Simulation summary

Ga$_4$TeSe$_2$S [P3m1], neutral point defect Ga$_\text{S}$, 32-atom cell, from the pure elements; MACE-MPA-0+D3(BJ) (machine-learned potential); E$_f$: 2.53 eV
beta-BaZn2As2 [I4/mmm], neutral As-on-Zn antisite, 25-atom cell, from the pure elements; PET-OMat-S (machine-learned potential); E$_f$: 1.88 eV
ZrTiO4 [I-4m2], neutral Ti vacancy, 30-atom cell, from the pure elements; MACE-MPA-0 (machine-learned potential); E$_f$: 13.72 eV
Al$_2$PAs [Cm], neutral point defect P$_\text{As}$, under -3.6% of biaxial strain in the (11-20) plane ({110} on the underlying cubic axes), 36-atom cell, from the pure elements; LDA (remark: doubtful: it includes the strain energy of another functional's geometry); E$_f$: -0.32 eV
thenardite (sodium sulfate) [Fddd], neutral point defect V$_\text{Na}$, 42-atom cell, from the pure elements; PBEsol; E$_f$: 4.62 eV
Sb$_4$Se$_3$Te$_3$ [Pm], neutral point defect V$_\text{Te}$ (site 1 of 6), 40-atom cell, from the pure elements; SevenNet-l3i5+D3(BJ) (machine-learned potential); E$_f$: 1.33 eV
NbMoSe$_2$S$_2$ [P3m1], neutral point defect Mo$_\text{Nb}$, 24-atom cell, from the pure elements; PBE (remark: doubtful: it includes the strain energy of another functional's geometry); E$_f$: 0.41 eV
Hf$_3$Nb$_2$CN$_4$ [R-3m], neutral point defect V$_\text{N}$ (next to 3 Hf and 3 Nb), 40-atom cell, from the pure elements; PBEsol (remark: doubtful); E$_f$: 2.21 eV
ScAlCTe [R3m], neutral Al vacancy, 28-atom cell, from the pure elements; PBEsol; E$_f$: 3.38 eV
NbWSe$_2$Te$_2$ [P3m1], neutral point defect Se$_\text{W}$, 24-atom cell, from the pure elements; rev-vdW-DF2; E$_f$: 3.51 eV
potassium bismuth sulfide [R-3m], neutral point defect V$_\text{S}$, 28-atom cell, from the pure elements; MACE-MPA-0 (machine-learned potential); E$_f$: 2.26 eV
HfTi2N3 [I4/mmm], neutral N interstitial, 30-atom cell, from the pure elements; PBEsol; E$_f$: 2.84 eV
CoAs2 [P-1], neutral As vacancy (site 2 of 2), 36-atom cell, Co-rich; PBEsol; E$_f$: 2.43 eV
GaAl$_3$PAs$_3$ [R3m], neutral point defect Al$_\text{P}$, 32-atom cell, from the pure elements; PBE (remark: doubtful); E$_f$: 2.85 eV
KCuO [I4/mmm], neutral point defect Cu$_\text{i}$, 36-atom cell, from the pure elements; PW91 (remark: doubtful: it includes the strain energy of another functional's geometry); E$_f$: 2.19 eV
MgAg [R-3m], neutral point defect V$_\text{Mg}$, 32-atom cell, Ag-rich; LDA; E$_f$: 0.77 eV
La$_4$Se$_3$O$_4$ [Amm2], neutral point defect V$_\text{Se}$ (5-fold site), 33-atom cell, from the pure elements; PBEsol (remark: doubtful); E$_f$: 0.87 eV
Zn$_2$STe [R3m], neutral point defect Zn$_\text{Te}$, 28-atom cell, from the pure elements; PBEsol; E$_f$: 2.64 eV
GaAl$_5$Sb$_6$ [P3m1], neutral point defect Sb$_\text{i}$, 36-atom cell, from the pure elements; r²SCAN; E$_f$: 3.44 eV
Al$_4$TeSe$_2$S [P3m1], neutral point defect V$_\text{S}$, 32-atom cell, from the pure elements; SevenNet-l3i5 (machine-learned potential) (remark: doubtful: it includes the strain energy of another functional's geometry); E$_f$: 3.36 eV
aluminum chloride [R-3c], neutral point defect V$_\text{Cl}$, 32-atom cell, Cl-rich; PBE; E$_f$: 3.46 eV
NaTiO2 [R3m], neutral O vacancy (3-fold site), 28-atom cell, from the pure elements; r²SCAN; E$_f$: 6.20 eV
barium antimonate [P-31m], neutral point defect V$_\text{Sb}$, 27-atom cell, from the pure elements; PBE (remark: doubtful: it includes the strain energy of another functional's geometry); E$_f$: 11.16 eV
Ga$_8$Se$_5$S$_3$ [P3m1], neutral point defect Cu$_\text{i}$, 48-atom cell, from the pure elements; r2SCAN+D3(BJ); E$_f$: 2.24 eV